DFT results

Calculations on a Si dangling bond (backed by three O) with Al in place of the Si near the interface of SiO2 on Si(001) (3.1 Å into the amorphous SiO2 from interface 1) with HISS (remark: one site in one model; shallow levels aren't counted) yield a stable charge state throughout the Si band gap of 0.00 e.